amorphous indium-gallium oxide (1:5 In:Ga), O atom (bonded to 2 In and 2 Ga; 3.54 Å from the defect) at an O vacancy (charge 0; the missing O was bonded to 1 In and 2 Ga; nearest metals Ga at 1.4 Å, In at 1.7 Å, Ga at 2.6 Å, Ga at 3.5 Å and Ga at 3.5 Å) | DFT (r2SCAN) (remark: such values missed their lab check; a learned potential made the glass; includes a lasting rearrangement of the glass) | ¹⁷O C_Q 3.66 MHz | quadrupolar asymmetry parameter ηQ 0.13
a-In–Ga–Zn–O with cation ratio In:Ga:Zn = 5:1:6, O atom (bonded to 4 In; 3.20 Å from the defect) at an O vacancy with one H 2.1 Å away (charge -1; as H on metal; the missing O was bonded to 2 In and 2 Zn; the metals nearest to the vacant site are In at 1.4 Å, Zn at 2.2 Å, Zn at 2.6 Å, Zn at 2.7 Å and In at 2.7 Å) | DFT (r2SCAN) (remark: such values missed their lab check; a learned potential made the glass; the structure isn't a minimum in HSE06; it may ionize in a larger cell; metals trap two of the electrons, and in HSE06 such forms are almost never as stable as charge +1) | ¹⁷O C_Q 4.21 MHz | quadrupolar asymmetry parameter ηQ 0.65
amorphous indium-gallium oxide (3:1 In:Ga), O atom (bonded to 2 In and 1 Ga; 2.99 Å from the defect) at interstitial H (charge -1; as H on metal; nearest metals In at 1.9 Å, In at 1.9 Å, In at 2.4 Å, In at 3.1 Å and In at 3.2 Å) | DFT (r2SCAN) (remark: such values missed their lab check; a learned potential made the glass; usually not the lowest form at this charge) | ¹⁷O C_Q 5.73 MHz | quadrupolar asymmetry parameter ηQ 0.60
amorphous In-Zn oxide (In:Zn = 1:5), O atom (bonded to 2 In and 2 Zn; 2.90 Å from the defect) at an O vacancy holding one H (charge +1; as H on metal; the missing O was bonded to 4 Zn; nearest metals Zn at 1.9 Å, Zn at 1.9 Å, Zn at 2.1 Å, Zn at 2.6 Å and Zn at 3.2 Å) | HSE06 on r²SCAN geometries (remark: such values missed their lab check; a learned potential made the glass) | ¹⁷O C_Q -2.48 MHz
amorphous In-Ga-Zn oxide (In:Ga:Zn = 10:1:1), O atom (bonded to 4 In at 2.13 to 2.35 Å), defect-free, quenched sample 6 | LAK on r²SCAN geometries (remark: such values missed their lab check; a learned potential made the glass; the sign means little, as η is near 1) | ¹⁷O C_Q -3.45 MHz
amorphous gallium-zinc oxide (2:1 Ga:Zn), O atom (bonded to 2 Ga and 1 Zn; 3.36 Å from the defect) (the higher in coupling of 2 such) at an O vacancy with two H 3.4 and 5.8 Å away (charge +2; as one H on metal and a hydroxyl; the missing O was bonded to 2 Ga and 1 Zn; the metals nearest to the vacant site are Ga at 1.7 Å, Ga at 2.0 Å, Zn at 2.2 Å, Ga at 3.3 Å and Zn at 3.4 Å) | HSE06 on r²SCAN geometries (remark: such values missed their lab check; a learned potential made the glass; includes a lasting rearrangement of the glass) | ¹⁷O C_Q 6.31 MHz
glassy In2O3, O atom (bonded to 3 In; to 4 In without the defect; 3.56 Å from the defect) at interstitial H (charge -1; as a hydroxyl; nearest metals In at 2.5 Å, In at 2.6 Å, In at 2.8 Å, In at 2.9 Å and In at 3.3 Å) | DFT (r2SCAN) (remark: such values missed their lab check; a learned potential made the glass; it may ionize in a larger cell; metals trap two of the electrons, and in HSE06 such forms are almost never as stable as charge +1) | ¹⁷O C_Q 3.58 MHz | quadrupolar asymmetry parameter ηQ 0.22
amorphous indium-zinc oxide (1:1 In:Zn), O atom (bonded to 1 In and 2 Zn; 3.04 Å from the defect) at an O vacancy (charge +2; the missing O was bonded to 1 In and 2 Zn; nearest metals Zn at 2.0 Å, Zn at 2.1 Å, In at 2.2 Å, Zn at 3.4 Å and Zn at 3.6 Å) | HSE06 on r²SCAN geometries (remark: such values missed their lab check; a learned potential made the glass) | ¹⁷O C_Q 4.57 MHz
amorphous indium-zinc oxide (5:1 In:Zn), O atom (bonded to 4 In; 2.39 Å from the defect) at an O vacancy with one H 2.3 Å away (charge -1; as H on metal; the missing O was bonded to 1 In and 2 Zn; the metals nearest to the vacant site are Zn at 1.5 Å, Zn at 1.6 Å, In at 1.8 Å, In at 3.0 Å and In at 3.7 Å) | HSE06 on r²SCAN geometries (remark: such values missed their lab check; a learned potential made the glass; it may ionize in a larger cell; metals trap two of the electrons, and in HSE06 such forms are almost never as stable as charge +1) | ¹⁷O C_Q 3.04 MHz
a-In–Ga–Zn–O with cation ratio In:Ga:Zn = 1:4:1, O atom (bonded to 3 In; 2.38 Å from the defect) at interstitial H (charge -1; as a hydroxyl; nearest metals Ga at 2.4 Å, In at 2.7 Å, Ga at 3.0 Å, Ga at 3.3 Å and Ga at 3.4 Å) | DFT (r2SCAN) (remark: such values missed their lab check; a learned potential made the glass; metals trap two of the electrons, and in HSE06 such forms are almost never as stable as charge +1; includes a lasting rearrangement of the glass) | ¹⁷O C_Q 4.92 MHz | quadrupolar asymmetry parameter ηQ 0.32
amorphous In-Zn oxide (In:Zn = 2:1), O atom (bonded to 4 In at 2.09 to 2.27 Å), defect-free, quenched sample 8 | r²SCAN with semicore states (remark: such values missed their lab check; a learned potential made the glass) | ¹⁷O C_Q -1.65 MHz
amorphous gallium-zinc oxide (5:1 Ga:Zn), O atom (of a hydroxyl; neighbours Ga at 1.84 Å (which has 4 O), Ga at 1.95 Å (5 O); H at 0.977 Å; 0.98 Å from the defect) at interstitial H (charge +1; as a hydroxyl; nearest metals Ga at 2.4 Å, Ga at 2.4 Å, Ga at 2.8 Å, Zn at 2.9 Å and Ga at 3.0 Å) | LAK on r²SCAN geometries (remark: such values missed their lab check; a learned potential made the glass) | ¹⁷O C_Q 7.30 MHz | quadrupolar asymmetry parameter ηQ 0.75
amorphous Ga2O3, O atom (bonded to 3 Ga at 1.86 to 1.96 Å), defect-free, quenched sample 6 | LAK on r²SCAN geometries (remark: such values missed their lab check; a learned potential made the glass) | ¹⁷O C_Q 5.62 MHz
amorphous indium-zinc oxide (1:2 In:Zn), O atom (bonded to 2 In and 2 Zn at 1.98 to 2.36 Å), defect-free, melt-quenched sample 7 | r²SCAN with semicore states (remark: such values missed their lab check; a learned potential made the glass) | ¹⁷O C_Q 2.84 MHz
amorphous In-Ga-Zn oxide (In:Ga:Zn = 3:2:1), O atom (neighbours Ga at 1.82 Å (which has 4 O), In at 2.13 Å (6 O), In at 2.19 Å (6 O); 3.36 Å from the defect) at an O vacancy (charge +2; the missing O was bonded to 1 In and 2 Ga; nearest metals In at 2.3 Å, Ga at 2.3 Å, Ga at 2.4 Å, In at 2.9 Å and In at 3.4 Å) | LAK on r²SCAN geometries (remark: such values missed their lab check; a learned potential made the glass; includes a lasting rearrangement of the glass; the sign means little, as η is near 1) | ¹⁷O C_Q 4.94 MHz | quadrupolar asymmetry parameter ηQ 1
a-In–Ga–Zn–O with cation ratio In:Ga:Zn = 2:1:3, O atom (bonded to 3 In at 2.09 to 2.14 Å), defect-free, melt-quenched sample 6 | r²SCAN with semicore states (remark: such values missed their lab check; a learned potential made the glass) | ¹⁷O C_Q 5.20 MHz